Simulation summary

Formula, Symmetry, Case, Theory, Remark, ¹¹⁵In isotropic hyperfine constant [MHz], ¹¹⁵In anisotropic HF coupling A_aniso (A∥ = A_iso + 2A_aniso) [MHz]
bixbyite In2O3, Ia-3, "Br on O's site, charge +2, spin 1/2, about C1 symmetry, nucleus: In with 6 O at 2.08 to 2.30 Å, 2.3 Å from the atom with the most spin", r²SCAN on HSE06 geometries, the isotropic part lacks core polarization, -213, 5.54